Task: estimate the r2SCAN result for tetragonal Ca2RhPd3As4 (P-4m2, no. 115).
Answer: shortest Pd–As distance 2.43 Å, shortest Rh–As distance 2.52 Å and shortest Ca–Pd distance 3.26 Å

Task: estimate the r2SCAN result for tetragonal La2Pd3AlSn4 (P-4m2, no. 115).
Answer: Re(ε) at 633 nm 1.8 and dielectric loss factor ε″ at 633 nm wavelength 20

Q: What does r²SCAN+rVV10 give for triclinic C9H12N4O3 (P-1, no. 2)?
A: The N 2p orbital occupancy per atom is 3.6 and the VBM-referenced center of mass of the occupied N 2p partial DOS is -5.57 eV.

Q: What does r2SCAN give for tetragonal ZrAg2Au (I-4m2, no. 119)?
A: The Re(ε) at 633 nm is -2.3 and the dielectric loss factor ε″ at 633 nm wavelength is 12.

Q: What does r²SCAN+rVV10 give for monoclinic InTaI6 (C2/m, no. 12)?
A: The Fermi-level density of states g(EF) in the presence of SOC is 0.06 per eV per atom.

Q: What does HSE06 give for Sr2CeCu2S5 (C2/m)?
A: The computed direct gap Eg^dir is 1.55 eV, the computed band gap including spin-orbit coupling is 1.21 eV and the computed direct band gap with SOC is 1.47 eV.

Task: estimate the r²SCAN+rVV10 result for C14H12O3 (P-1).
Answer: E above hull 186 meV atom⁻¹, cohesive energy per atom 5.20 eV atom⁻¹ and density 1.43 g/cm3

Task: estimate the r²SCAN+rVV10 result for tetragonal BiIn2Se4 (I4/m, no. 87).
Answer: maximum spin moment within an atomic sphere 0.37 Bohr magnetons

Task: estimate the r2SCAN result for ZnGa4 (Fmmm).
Answer: Zn 3d orbital occupancy per atom 10, Zn 3d-band center vs. EF (occupied states) -7.79 eV, Ga 4s orbital occupancy per atom 1.2, Ga 4s-band center vs. EF (occupied states) -5.46 eV, Ga 4p orbital occupancy per atom 1.9 and Ga 4p-band center vs. EF (occupied states) -4.41 eV

Q: What does r2SCAN give for orthorhombic Zr6AgIn5 (Cmmm, no. 65)?
A: The modulus of elasticity in shear is 47.1 GPa, the Young's modulus E is 123 GPa, the ν is 0.30, the density is 7.89 g/cm3, the bulk modulus is 102 GPa and the universal anisotropy index A^U is 1.2.

Q: What does r2SCAN give for rhombohedral Y6VO12 (R-3, no. 148)?
A: The yttrium 4d density of states at the Fermi energy per eV per yttrium atom is 0.044, the vanadium 3d density of states at the Fermi energy per eV per vanadium atom is 0.025 and the oxygen 2p density of states at the Fermi energy per eV per oxygen atom is 0.67.

Task: estimate the r2SCAN result for orthorhombic Eu3Pd4As4 (Pmmm, no. 47).
Answer: modulus of elasticity in shear 40.4 GPa, Young's modulus E 105 GPa, ν 0.30, density 8.58 g/cm3, bulk modulus 87.4 GPa and universal anisotropy index A^U 0.15

Task: estimate the r2SCAN result for tetragonal Nb2VRu5B2 (P4/mbm, no. 127).
Answer: ε2 at 0.5 eV excluding the intraband (Drude) term 5.1, ε2 at 0.75 eV excluding the intraband (Drude) term 9.0, ε2 at 1 eV excluding the intraband (Drude) term 17, ε2 at 1.25 eV excluding the intraband (Drude) term 24, ε2 at 1.5 eV excluding the intraband (Drude) term 33 and ε2 at 2 eV excluding the intraband (Drude) term 34

Q: What does r²SCAN+rVV10 give for tetragonal Ba6Sb3O2 (I4/mmm, no. 139)?
A: The small-sphere absorption in water over the 400–700 nm range is 7.5 μm²/μm³ and the small-sphere absorption in water over the 700–1350 nm range is 3.7 μm²/μm³.

Task: estimate the r²SCAN+rVV10 result for triclinic CsYGe2Cl8 (P-1, no. 2).
Answer: splitting of the top two valence bands 0.01 eV

Q: What does r²SCAN+rVV10 give for triclinic C20H20F6O4PS8 (P-1, no. 2)?
A: The unscreened Drude plasma energy is 0.79 eV, the smallest principal value of unscreened ħω_p is 0.00 eV, the energy of the lowest-lying plasmon is 0.77 eV, the threshold photon energy ħω_ib for interband absorption is 8.75 eV, the width of the transparent window on the high-energy side of the plasmon is 7.98 eV and the solar energy absorption of an opaque layer is 87 %.

Q: What does r2SCAN give for tetragonal SrMgGa (P4/nmm, no. 129)?
A: The Ga 4s orbital occupancy per atom is 1.7, the Ga 4s-band center vs. EF (occupied states) is -5.85 eV, the Ga 4p orbital occupancy per atom is 3.5 and the Ga 4p-band center vs. EF (occupied states) is -1.33 eV.

Task: estimate the r2SCAN result for YIr6Si4 (P-6m2).
Answer: Y 4d orbital occupancy per atom 2.1, Y 4d-band center vs. EF (occupied states) -3.37 eV, Ir 5d orbital occupancy per atom 8.1, Ir 5d-band center vs. EF (occupied states) -3.59 eV, Si 3p orbital occupancy per atom 2.8 and Si 3p-band center vs. EF (occupied states) -5.06 eV

Q: What does r2SCAN give for orthorhombic La4AlSi3 (Pmm2, no. 25)?
A: The modulus of elasticity in shear is 40.7 GPa, the Young's modulus E is 100 GPa, the ν is 0.23, the density is 5.15 g/cm3, the bulk modulus is 62.7 GPa and the universal anisotropy index A^U is 0.39.

Q: What does r2SCAN give for orthorhombic ZrTi2O (Cmmm, no. 65)?
A: The shortest Ti–O distance is 2.08 Å and the shortest Zr–O distance is 2.33 Å.

Q: What does r2SCAN give for tetragonal Ti2NbCo (P4/mmm, no. 123)?
A: The normalized volume derivative of the magnetic moment, (V/M)(dM/dV) is 1.86 and the bulk modulus is 146 GPa.

Q: What does r²SCAN + spin-orbit coupling give for trigonal PbCdZnF6 (P-31c, no. 163)?
A: The VB spin splitting is 0.00 meV, the spin-splitting coefficient αVB is 0.00 eV Å, the conduction band spin-splitting energy is 0.00 meV and the k-linear conduction-band spin-splitting coefficient is 0.00 eV Å.

Task: estimate the r²SCAN+rVV10 result for the 119Sn Mössbauer parameters of trigonal TlCuSnCl6 (P-31c, no. 163).
Answer: tin isomer shift referenced to SnO2 or CaSnO3 0.92 mm/s, quadrupole splitting ΔEQ of Sn -0.02 mm/s, Vzz at the Sn nucleus 0.27 ×10²¹ V/m² and EFG asymmetry (Sn) 0.00

Q: What does r2SCAN give for orthorhombic Ba2Rh5Ga4 (Fmmm, no. 69)?
A: The small-sphere absorption in water over the 400–700 nm range is 22 μm²/μm³ and the small-sphere absorption in water over the 700–1350 nm range is 5.1 μm²/μm³.

Q: What does r²SCAN+U give for triclinic Ti6CCl12 (P1, no. 1)?
A: The electron effective mass me* along the c direction is 6.5 m_e.

Q: What does r2SCAN give for Y3Ag2Sn4 (C2/m)?
A: The Fermi-level density of states g(EF) in the presence of SOC is 0.27 per eV per atom.

Task: estimate the r²SCAN+U result for monoclinic CeIn2GaCl6 (P2_1/c, no. 14).
Answer: average net Bader charge per Ce atom 2.08 e, average net Bader charge per In atom 0.81 e, average net Bader charge per Ga atom 0.78 e and average net Bader charge per Cl atom -0.75 e

Q: What does r2SCAN give for tetragonal TiNb4Rh5 (P4/mmm, no. 123)?
A: The reflectivity at 450 nm is 58 %, the reflectivity at 550 nm is 61 %, the reflectivity at 633 nm is 62 % and the reflectivity at 650 nm is 62 %.

Task: estimate the r2SCAN result for orthorhombic Ca3CuAg2 (Pnma, no. 62).
Answer: computed band-gap energy 0.00 eV

Task: estimate the r²SCAN+U result for monoclinic CsBe2PuF8 (C2, no. 5).
Answer: E_f -3.66 eV atom⁻¹

Task: estimate the r²SCAN+U result for tetragonal SrMnF4 (I4_1/a, no. 88).
Answer: average QTAIM atomic volume of Sr 15.9 Å³, average QTAIM atomic volume of Mn 11.2 Å³ and average QTAIM atomic volume of F 15.2 Å³

Task: estimate the r2SCAN result for tetragonal YZrCu (P4/nmm, no. 129).
Answer: computed band-gap energy 0.00 eV